Calculated properties

In experiments on As4O6 (Fd-3m), the band gap is 4.0 eV (senarmontite type).
Task: estimate the r²SCAN result for arsenolite (arsenious oxide) [Fd-3m, #227].
Answer: theoretical band gap 4.56 eV

Q: What does HSE06 give for Sr3AsP2 [P-62m, #189]?
A: The theoretical band gap is 1.06 eV.